baddeleyite-type hafnium oxide, W at an interstitial site (W(i)) by HSE06 -> shortest W–O separation, defect charge +6 1.86 angstrom, shortest W–O separation, defect charge +5 1.90 angstrom, shortest W–O separation, defect charge +4 1.86 angstrom, shortest W–O separation, defect charge +3 2.03 angstrom, shortest W–O separation, defect charge +2 2.05 angstrom, shortest W–O separation, defect charge +1 2.09 angstrom
am-SiO2 with a surface F concentration of 4.1 at./nm², surface Si atom (bonded to 3 O, and to O of the adsorbate; 3.3 Å below the adsorbate-free surface's top heavy atom) beside reacted acetone (inserted into a surface Si-O bond), 0.69 nm⁻² coverage by HSE06 ΔSCF on r2SCAN+rVV10 geometries (remark: its lab check passed, but had no case like this; one small patch, and a learned potential made the glass; the surface is metastable, as it has a lower form; other products may be lower) -> silicon 2p3/2 ionisation energy referred to the adsorbate-free surface's vacuum level after calibration against a single measured line 109.19 eV, Si 2p3/2 core-level shift with respect to the substrate line -0.38 eV
the gas-phase protolysis Rh(CH2CHCH2)3 + (CH3)3CNH2 → Rh((CH3)3CNH)(CH2CHCH2)2 + CH3CHCH2 by PW6B95-D3(BJ)//ωB97X-D3(BJ) (remark: the same calculation in ωB97M-V missed its lab check on activation energies) -> enthalpy of the singlet transition state relative to the separated reactants at 298 K 82.0 kJ/mol
gas-phase dissociative ionization e⁻ + SnMeI2 → SnI2⁺ (rearranged) + CH3 + 2 e⁻ by ωB97M-V//ωB97X-D3(BJ) (remark: not checked against measurements) -> thermodynamic threshold energy at 0 K 9.88 eV
bilayer of H-WSTe (Te-W-S from the bottom) on WSe2 in AbA AcA stacking, stacking listed bottom to top, anions in uppercase, layers strained to a common in-plane lattice constant by HSE06-D3(BJ) on r2SCAN+rVV10 geometries (remark: not checked against measurements) -> potential step ΔV (upper minus lower vacuum) -1476.3 mV
the reaction SiClI2* → SiClI* + I* on Si-terminated C49-TiSi2(021) (axes a < c < b) by optB88-vdW//rev-vdW-DF2 (remark: the same calculation in rev-vdW-DF2 missed its lab check; the surface itself rearranges; an adsorbate has partly split; the barrier may be far too high, as the path may not begin at the reactant's lowest pose) -> E_a from the adsorbed reactant 0.42 eV
intermetallic Al4Ca in #139, anti-site disordering, degree of long-range order η = 0.75, 1 for perfect order, 0 for a random alloy by r2SCAN on PBEsol geometries (remark: the lattice partly rebuilt itself on relaxing; a cell changed shape, which a film might not allow) -> approximate percentage of the projected density of states at E_F on Ca atoms 30 %, approximate percentage of the projected density of states at E_F on Al atoms 70 %
OsSi (osmium monosilicide) in #221, J ∥ [100] on (001), single crystal, Fuchs-Sondheimer-type diffuse surfaces with p = 0 by r2SCAN + a Boltzmann size-effect model (remark: not checked against measurements; its bulk resistivity comes from a calculation that missed its lab check) -> resistivity at 295 K for a film thickness of 5 nm 13.2 μΩ cm, resistivity at 295 K for a film thickness of 10 nm 9.21 μΩ cm, resistivity at 295 K for a film thickness of 20 nm 6.96 μΩ cm
MoP in P-6m2, free-standing 1.11 nm thick (0001) film, 7 atomic layers, both faces Mo-terminated, with 5.5 O atoms/nm² adsorbed in an ordered layer on the top face by r²SCAN (remark: not checked against measurements) -> [E(slab + n O) − E(slab) − (n/2) E(O2)]/n without ZPE -4.33 eV
the gas-phase protolysis Zn(CH3)2 + HI → Zn(CH3)I + CH4 by ωB97X-D3(BJ) -> molar activation entropy from infinitely separated reactants along the singlet reaction path at 1 bar and 298 K -127.3 J/(mol K), zero-point vibrational energy contribution to the enthalpy of activation from separated reactants along the singlet path 0.8 kJ/mol
amorphous InGaZnO4 with 6.9 OH per nm², reaction O-Si(OEt)3* + H2O → O-Si(OH)(OEt)2* + EtOH (co-reactant's ligand exchange; following O-H* + Si(OEt)4 → O-Si(OEt)3* + EtOH; the grafted Si is bonded to one O of the surface), 1.16 nm² cell by HSE06-D3(BJ)//r2SCAN+rVV10 (remark: not checked against measurements; one patch of a glass that a learned potential made) -> precursor-state adsorption energy before reaction (negative = bound) -0.88 eV, reaction energy ΔE, separated reactants → separated products 0.22 eV, energy of reaction from isolated reactants to isolated products, at the best site identified 0.00 eV, energy change from separated reactants to products still adsorbed on the surface -0.51 eV, desorption energy of the gaseous product 0.73 eV
wurtzite CoO(0001) with 5.7 bridging OH per nm² (a model of native cobalt oxide), reaction Ru(EtCp)2 → Ru(EtCp)* + EtCp* (Ru(EtCp)2 = bis(ethylcyclopentadienyl)ruthenium), 1.40 nm² surface unit cell, gas-phase pressure of 10 Pa by transition-state theory on HSE06-D3(BJ)//r2SCAN+rVV10 (remark: r2SCAN+rVV10 missed its lab check on sticking probabilities; a lower path may exist; the product can fall back, so it assumes a further step that takes 1 s; the saddle covers only part of the step; with estimated vibrations) -> base-10 logarithm of the per-site net rate in s⁻¹ at 150 °C, assuming no competing reactions -27.8, base-10 logarithm of the per-site net rate in s⁻¹ at 250 °C, assuming no competing reactions -25.2, base-10 logarithm of the per-site net rate in s⁻¹ at 350 °C, assuming no competing reactions -23.4, base-10 logarithm of the per-site net rate in s⁻¹ at 450 °C, assuming no competing reactions -22.1
amorphous Al2O3 with 7.2×10¹⁴ OH/cm², reaction O-H* + acetone → O-(acetone·H)*, 1.11 nm² surface unit cell, gas-phase pressure of 10 Pa by transition-state theory on optB88-vdW//r2SCAN+rVV10 (remark: r2SCAN+rVV10 missed its lab check on sticking probabilities; includes a surface proton's move; one patch of a glass that a learned potential made; the slab has a lower form; with estimated vibrations) -> decadic logarithm of the rate coefficient in s⁻¹ for reaction out of the adsorbed state at 250 °C 1.0
Al3Ti (titanium trialuminide) in #139, D0₂₂ phase by r²SCAN (remark: not checked against measurements) -> bulk Sharvin conductance per unit area in the [110] direction at 300 K 0.494 ×10¹⁵ S/m²
amorphous Si3N4, surface groups: 4.3 NH2/nm² + 4.3 NH/nm², bis(ethylcyclopentadienyl)ruthenium adsorbed on a full inhibitor layer of trichloro(propyl)silane (bound by Si(nPr)Cl3 + H* → SiC3H7Cl2* + HCl; 2.6 per nm²), in-plane cell area 1.16 nm² by transition-state theory on HSE06-D3(BJ)//r2SCAN+rVV10 (remark: not checked against measurements; one patch of a glass that a learned potential made; the slab has a lower form; with estimated vibrations) -> activation energy for molecular desorption from the Arrhenius equation at 250 °C 0.79 eV, log10 of the rate coefficient for molecular desorption in s⁻¹ at 150 °C 8.8, log10 of the rate coefficient for molecular desorption in s⁻¹ at 250 °C 10.6, log10 of the rate coefficient for molecular desorption in s⁻¹ at 350 °C 11.8
Hf0.5Zr0.5O2:Ce (Pca2₁, Ce on 12.5% of cation sites), (001)-oriented film at -2% biaxial strain, single Hf14Zr14Ce4O64 special quasirandom structure by LDA (remark: not checked against measurements) -> a lattice parameter 5.125 angstrom, unit-cell parameter b 4.949 angstrom, c lattice parameter 5.154 angstrom